DFT results

amorphous HfO2 with 6.7 OH per nm², reaction O-H* + HfCp(NMe2)3 → O-Hf(C5H5)(NMe2)2* + HNMe2 (HfCp(NMe2)3 = (cyclopentadienyl)tris(dimethylamido)hafnium) at a full inhibitor layer of (dimethylamino)trimethylsilane (bound by SiMe3(NMe2) + H* → SiC3H9* + C2H7N; 2.5 per nm²), 1.19 nm² cell, gas at 10 Pa | transition-state theory on optB88-vdW//r2SCAN+rVV10 (remark: not checked against measurements; a surface atom is drawn up, over an unknown barrier; an unconfirmed saddle; one patch of a glass that a learned potential made; other bonds change too; the separated products may be too high; with estimated vibrations) | lg(r_net / s⁻¹) per site, competing pathways excluded, T = 150 °C: -18.3 | lg(r_net / s⁻¹) per site, competing pathways excluded, T = 250 °C: -16.2 | lg(r_net / s⁻¹) per site, competing pathways excluded, T = 350 °C: -14.7
surface-bound CH2NCH2 on silicon-terminated NiSi2(111) | optB88-vdW//rev-vdW-DF2 (remark: the same calculation in rev-vdW-DF2 missed its lab check) | reaction energy to form it from the gases CH4, NH3 and H2: 2.16 eV
Si2H6(ad) on a Rh(111) slab preloaded with 1.3 acac ligands per nm², 1.57 nm² cell, acac: acetylacetonate | rev-vdW-DF2 (remark: an adsorbed state may be short-lived; only a state on top of the layer, and a chemisorbed one may have been missed; it may split as it lands) | net Bader charge of the adsorbate: 0.01 e | ΔΦ_ads: 0.04 eV | largest harmonic frequency of the adsorbed species: 2169 cm^-1
C1 N4 Si2 in Aea2, lithium interstitial (Li_i) | HSE (remark: this charge state isn't settled) | dNN(Li–N) at q = -1: 1.91 Å | dNN(Li–N) at q = -3: 2.09 Å
C3H3NS binding to [In(H2O)6]³⁺ in water (giving [In(C3H3NS)(H2O)5]³⁺ + H2O), ligand, in any protonation state: thiazole | ωB97M-V/C-PCM//B3LYP-D4 with no outer waters (remark: the same calculation in ωB97M-V/SMD missed its lab check) | log10 K_assoc at T = 25 °C: 5.0
bare C54-TiSi2(001), B atom (bonded to 4 H and B, and to Ti of the surface) of intact adsorbed B2H6, coverage 0.64 per nm² | RPBE ΔSCF on r2SCAN+rVV10 geometries (remark: not checked against measurements; the thin slab distorts; the surface is metastable, as it has a lower form; at best metastable, as a reacted form is lower) | B 1s core-level shift relative to B bonded to 4 H and one B in gas-phase B2H6 after adding the work function of the adsorbate-free surface: -3.30 eV
protonolysis reaction Zn(CH3)2(g) + HI(g) → Zn(CH3)I(g) + CH4(g) | CCSD(T)//ωB97X-D3(BJ) (remark: the same calculation in ωB97M-V missed its lab check on activation energies; its basis overbinds saddles with such heavy atoms, so the barrier is probably too low) | enthalpy of activation at 298 K (singlet pathway, from separated reactants): 28.0 kJ mol⁻¹
polar orthorhombic HfO2 (space group Pca2_1) with 6.25% of the cations replaced by Ta and 3.12% of the anions replaced by N, zero external stress, random alloy modelled by one Hf30Ta2O62N2 SQS | HSE (remark: not checked against measurements) | one third of the trace of the optical dielectric tensor: 4.56
Ca-Si co-doped h-BN-like AlN (8.33% Ca, 8.33% Si of cation sites), constrained to be planar, lattice-matched in plane to wurtzite (0001), biaxially strained by -2%, one SQS supercell (Al40Ca4Si4N48) | GGA-PBEsol (remark: the same calculation in HSE06 missed its lab check) | computed energy gap (counting any defect levels): 2.98 eV
Cl in place of one Si atom 2.5 Å below the Ni/Si-terminated NiSi(111) surface, axes b < a < c | rev-vdW-DF2 | Cl z-coordinate relative to the top atoms of the clean slab (positive towards vacuum): -2.47 Å | Cl displacement from the ideal lattice site: 0.14 Å | nearest Cl–Ni separation: 2.30 Å | partial charge on Cl from Bader analysis: -0.50 e | maximal displacement magnitude among host atoms: 0.28 Å
3C-SiC, zirconium dopant on a silicon site (Zr_Si), N_defect = 1E+20 cm-3, zero defect charge | PBEsol (partly with r2SCAN force constants) + T-matrix and Boltzmann transport (remark: the same calculation in r2SCAN missed its lab check; may not be converged in the phonon mesh; from a small supercell, whose images affect the defect strongly) | lattice thermal conductivity κL at 200 K: 260 W/(m K) | lattice thermal conductivity κL at 400 K: 153 W/(m K) | lattice thermal conductivity κL at 600 K: 109 W/(m K)
anion dissociation (GeH2(OH)2⁻ → GeH(OH)2⁻ + H, gas phase) | ωB97M-V//ωB97X-D3(BJ) (remark: not checked against measurements; the ion is at best metastable) | energy of dissociation at 0 K: 0.91 eV
amorphous In-Ga-Zn-O (In:Ga:Zn = 4:1:1), O atom (bonded to 1 In, 1 Ga and 1 Zn; to 2 In and 1 Ga without the defect; 4.00 Å from the defect) at an O vacancy holding one H (charge -1; as H on metal; the missing O was bonded to 2 In, 1 Ga and 1 Zn; nearest metals Zn at 1.8 Å, In at 1.8 Å, Zn at 2.5 Å, In at 2.7 Å and In at 3.5 Å) | r²SCAN (remark: such values missed their lab check; a learned potential made the glass; it may ionize in a larger cell; metals trap two of the electrons, and in HSE06 such forms are almost never as stable as charge +1) | ¹⁷O quadrupole coupling constant (C_Q): 4.93 MHz | electric field gradient asymmetry parameter: 0.53
Ru(0001) (clean surface), reaction Ru(PhEt)(Et-chd) → Ru(PhEt)* + Et-chd* (Ru(PhEt)(Et-chd) = (1-ethyl-1,4-cyclohexadiene)(ethylbenzene)ruthenium) at a full inhibitor layer of pyridine (bound by pyridine → pyridine*; 2.5 per nm²), lateral cell area 1.57 nm², under 10 Pa of gas | transition-state theory on rev-vdW-DF2//r2SCAN+rVV10 (remark: not checked against measurements; from a constrained structure, not a true saddle; its electronic state is in doubt; the final products' energy is unknown; the inhibitors move aside, over an unknown barrier; with estimated vibrations) | lg(r_net / s⁻¹) per site, competing pathways excluded, T = 150 °C: -48.8 | lg(r_net / s⁻¹) per site, competing pathways excluded, T = 250 °C: -39.5 | lg(r_net / s⁻¹) per site, competing pathways excluded, T = 350 °C: -33.2
gas-phase reaction SnF4(SMe2) → SnF4 + Me2S | PBE0-D3(BJ) (remark: not checked against measurements) | BDE at 298 K: 97.1 kJ mol⁻¹ | ΔrS(298 K, 1 bar): 150 J/(mol K)
amorphous In-Zn oxide (In:Zn = 1:3), O atom (neighbours Zn at 1.93 Å (which has 4 O), Zn at 1.94 Å (4 O), Zn at 1.97 Å (4 O), Zn at 1.97 Å (4 O); 2.82 Å from the defect) at an O vacancy (charge 0; the missing O was bonded to 1 In and 3 Zn; nearest metals Zn at 1.7 Å, In at 1.9 Å, Zn at 2.1 Å, Zn at 2.4 Å and Zn at 3.2 Å) | HSE06 ΔSCF on r2SCAN geometries (remark: not checked against measurements; a learned potential made the glass; it may ionize in a larger cell) | O 1s BE shift vs. mean O BE of the defect-free film: 0.04 eV